Calculated properties

crystal	space group	theory	theoretical energy band gap [eV]
Fr2CsAu3Bi2	R-3m	HSE06 hybrid DFT	1.65
magnesium tin selenide (MgSnSe)	P3m1, trigonal	r2SCAN+rVV10	0.45
intermetallic W5AuBi	I4/mmm, tetragonal	r2SCAN meta-GGA	0.00
barium ruthenium zinc antimonide (Ba2Ru2ZnSb4)	Pm, monoclinic	r2SCAN meta-GGA	0.00
Ti2ON2	Ibca, orthorhombic	r2SCANh	1.73
MoB2O6	Cm, monoclinic	HSE06 hybrid DFT	4.03
intermetallic Na3Os5Pb2	P4/nmm, tetragonal	r2SCAN meta-GGA	0.00
BaZrSnO5	Pnma	r2SCAN meta-GGA	3.58